{"formula": "ordered InBr0.25Cl0.75", "sg": "Cm, #8", "xc": "GGA-PBEsol", "atomic volume [Å^3/atom]": 28.3}
{"formula": "ordered Mg0.2Hg0.8S0.2Te0.8", "sg": "I-4m2, #119", "case": "+0.75% isotropic strain within the (001) plane", "xc": "r²SCAN", "out-of-plane strain ε⊥ for the (001) orientation [%]": -1.098}
{"formula": "NbZrN2", "sg": "P4/mmm, #123", "case": "strained +3.38% in shear between [110] and [001]", "xc": "r²SCAN", "lowest optical phonon frequency at Γ (imaginary shown as negative) [1/cm]": 133.2}
{"formula": "Ga2CuAuTeSe3", "sg": "Cm, #8", "xc": "PET-MAD-S 1.6+D3(BJ) (machine-learned potential)", "isotropic aggregate VS [km s⁻¹]": 1.852, "Debye temperature from elastic constants [K]": 214.4}
{"formula": "In3Al2P4Bi", "sg": "R3m, #160", "xc": "M05", "computed bandgap [eV]": 0.92}
{"formula": "NbCsTeO6", "sg": "P312, #149", "xc": "r²SCAN", "enthalpy of formation [eV atom⁻¹]": -1.98}
{"formula": "ordered AlP0.5As0.25Sb0.25", "sg": "Pmm2, #25", "xc": "PBEsol+D3(BJ)-ATM+SOC", "electron effective mass [m_e]": 0.26}
{"formula": "Al3CoIr2", "sg": "P-3m1, #164", "xc": "GGA-PBEsol", "atomic volume [Å^3/atom]": 12.8}